r2SCAN+rVV10 gives amorphous Zn68W20Ge12 oxide (remark: a learned potential made the glass) a vibrational specific heat (harmonic, T = 100 K) of 0.203 J g⁻¹ K⁻¹, a vibrational specific heat (harmonic, T = 150 K) of 0.283 J g⁻¹ K⁻¹, a vibrational specific heat (harmonic, T = 200 K) of 0.343 J g⁻¹ K⁻¹, a vibrational specific heat (harmonic, T = 250 K) of 0.387 J g⁻¹ K⁻¹, a vibrational specific heat (harmonic, T = 300 K) of 0.420 J g⁻¹ K⁻¹ and a vibrational specific heat (harmonic, T = 400 K) of 0.464 J g⁻¹ K⁻¹.